Calculated properties

We ran r2SCAN on r2SCAN+rVV10 geometries on an O atom (bonded to C and Si, and to Zr of the surface) of intact adsorbed SiMe3(OMe) on (-111)-oriented monoclinic ZrO2 after surface hydroxylation (4.5 × 10¹⁴ OH/cm² in bridging sites) (at a coverage of 0.75/nm²) (remark: a bond of the surface opens) and found that its Bader atomic charge q(O) in the electronic ground state is -1.38 e, its atoms-in-molecules (AIM) charge on O with the core vacancy present and its charge counted is -0.80 e and its adsorbate's uptake of Bader electrons in response to core ionisation (overstates the charge transfer) is 0.13.